Calculations on the etch step O3(g) → O (on 2 C) + O2 (near the surface, with no covalent bond to it) (O3 breaking its O-O bond) on free sheet of graphene (1.30 nm² cell) with r2SCAN+rVV10 (remark: its electronic state is in doubt) yield a O-O distance at the transition state (a bond that the reaction breaks) of 1.49 Å and a lower bound on the transition state's imaginary frequency of 393 cm-1.